RPBE gives diffusion of the interstitial B along the (211) twin boundary in θ-CuAl2 (remark: not checked against measurements) an energy change on moving the defect from bulk CuAl₂ to the boundary (negative if energetically favourable) of -0.52 eV.